First-principles data

Q: What does r2SCAN molecular dynamics give for one impact of a neutral 25 eV Ar atom on mixed Cl/F-terminated Si(100)-(2×1) made by exchanging 6.8 Cl per nm² for F on dimers fully capped with one Cl per dimer atom (incident along the normal, on a line that passes 1.31 Å from Si 2.5 Å below the top and 0.63 Å from Si 3.8 Å below the top, slab at 0 K, depths below the host's highest atom, negative above it) (remark: one trajectory, not a mean)?
A: The distance of the incident particle from the nearest target atom 1.2 fs into the simulation is 3.23 angstrom, the distance of the incident particle from the nearest target atom 7.1 fs into the simulation is 2.77 angstrom, the distance of the incident particle from the nearest target atom 13 fs into the simulation is 2.40 angstrom, the distance of the incident particle from the nearest target atom 19 fs into the simulation is 2.19 angstrom, the distance of the incident particle from the nearest target atom 25 fs into the simulation is 2.23 angstrom and the distance of the incident particle from the nearest target atom 31.2 fs into the simulation is 2.50 angstrom.